compound; space group; system; theory; remark; result
SnSiO4; Cmmm; +2% biaxial strain in the (010) plane; PBEsol on HSE06 bands+SOC; -; "directionally averaged electron mobility at room temperature 378.3 cm² V⁻¹ s⁻¹; directionally averaged electron mobility in the plane of the applied strain at room temperature 399.9 cm² V⁻¹ s⁻¹; electron mobility perpendicular to the strained plane at room temperature 335.3 cm² V⁻¹ s⁻¹"
Au3Si; Pmm2; -; DFT (PBEsol); -; calculated band gap Eg 0.00 eV
InAlSb2; P3m1; -; PET-MAD-S 1.6 (machine-learned potential); -; volume 32.1 Å^3/atom
Sc₃S₄; C2/m; -; DFT (PBEsol); -; volume 19.3 Å^3/atom
Ga₅N₂As₃; R3m; -; DFT (PBEsol); -; min. optical phonon freq. at Γ (imag. as negative) 44.65 cm^-1
Mg2RuCd; Imm2; on the lattice of Mg2RuIn; hybrid DFT (HSE06); -; calculated band gap Eg 0.00 eV
GaIrZrMg; F-43m; -; DFT (PBEsol); without LO-TO splitting; highest optical phonon frequency at Γ 314 cm^-1
GaAl₃N₂Bi₂; Cmm2; -; DFT (LDA); -; min. optical phonon freq. at Γ (imag. as negative) -84.95 cm^-1
Au2HgPbTe4; I-42m; on the lattice of Au2HgGeTe4; DFT (PBEsol); without LO-TO splitting; highest optical phonon frequency at Γ 166 cm^-1
Zn₂Cd₂MgS₅; R3m; -; DFT (PBEsol); -; "stiffness matrix element C13 44.71 GPa; stiffness matrix element C33 118.9 GPa; stiffness matrix element C44 17.50 GPa; Poisson's ratio (Voigt–Reuss–Hill average) 0.350; longitudinal wave velocity of the polycrystalline aggregate 4.808 km/s; speed of sound (shear waves, polycrystal) 2.308 km/s"
PbSnNaKBr₆; R3; -; hybrid DFT (HSE06); -; calculated band gap Eg 3.00 eV
AlSb3S2Se4; Cm; -; PET-MAD-S 1.6 (machine-learned potential); -; min. optical phonon freq. at Γ (imag. as negative) -31.40 cm^-1
Al₅InN₄As₂; R3; +2.4% biaxial strain in the (0001) plane; DFT (PBEsol); without LO-TO splitting; highest optical phonon frequency at Γ 746 cm^-1
In₂B₆N₅P₃; P3m1; -; PET-OMat-S (machine-learned potential); without LO-TO splitting; highest optical phonon frequency at Γ 1053 cm^-1
CdSbP; C2; +1% uniaxial strain along [100]; DFT (LDA); -; volume 25.4 Å^3/atom
WBaSe₄; I4₁/amd; -; DFT (PBEsol); -; volume 35.0 Å^3/atom
Na₂H₆PtO₆; P-3; -; DFT (r2SCAN); doubtful: it includes the strain energy of another functional's geometry; formation energy -1.21 eV per atom
In₄Al₂AsBi₅; P3m1; -; PET-MAD-S 1.6 (machine-learned potential); -; "Voigt–Reuss–Hill shear modulus 21.17 GPa; aggregate Young's modulus Y (VRH) 54.25 GPa; stiffness matrix element C11 74.39 GPa; stiffness matrix element C12 27.49 GPa; stiffness matrix element C13 22.54 GPa; stiffness matrix element C33 77.71 GPa"
SnCaSeO₆; P312; -; DFT (r2SCAN); -; total (electronic + ionic) dielectric constant 9.9
ScCu2GaO4; P-3m1; -; PET-OMat-S+D3(BJ) (machine-learned potential); -; "Voigt–Reuss–Hill shear modulus 43.64 GPa; aggregate Young's modulus Y (VRH) 119.1 GPa; stiffness matrix element C11 207.1 GPa; stiffness matrix element C12 77.06 GPa; stiffness matrix element C13 103.2 GPa; stiffness matrix element C33 415.1 GPa"
PbV₅; Cmmm; -; PBEsol+DMFT; -; "largest paramagnetic-state d-shell local moment at long times 0.416 μ_B; maximum instantaneous local moment of a d shell 1.983 μ_B; quasiparticle mass enhancement 1.359"
SrCr2Sb2; P-3m1; -; DFT (PBEsol); -; min. optical phonon freq. at Γ (imag. as negative) 68.80 cm^-1
NiCo2Ge2; P3m1; -; OFR2; -; formation energy -0.14 eV per atom
Li₄RbCsCl₆; C2/m; -; SevenNet-0+D3(BJ) (machine-learned potential); -; formation energy -2.04 eV per atom
BiTlF₄; R-3m; -; DFT (PBEsol); doubtful: two programs disagree under PBEsol; total (electronic + ionic) dielectric constant 40.0
Al₃PdAg₃; I4mm; -; DFT (PBEsol); -; formation energy -0.30 eV per atom
Ir₂Ti; Cmmm; -; MACE-MPA-0 (machine-learned potential); without LO-TO splitting; highest optical phonon frequency at Γ 272 cm^-1
Zn₄LaMg₂; I4/mmm; -; DFT (PBEsol); -; min. optical phonon freq. at Γ (imag. as negative) 60.50 cm^-1
MoHfB₂; Amm2; on the lattice of TaMoB2; DFT (PBEsol); -; "electron-phonon mass enhancement parameter λ 0.117; conduction-electron mean free path at room temperature 26.23 nm"
ZrMo2O8; Pmn21; -; DFT (r2SCAN); -; "min. optical phonon freq. at Γ (imag. as negative) 31.43 cm^-1; ε∞ (isotropic average) 3.462; long-wavelength index of refraction (isotropic average) 1.861"
YVSe4; I41/a; -; PBEsol+U; -; volume 24.2 Å^3/atom
CoPt₂Mo; P4/mmm; -; EAM (force field); without LO-TO splitting; highest optical phonon frequency at Γ 224 cm^-1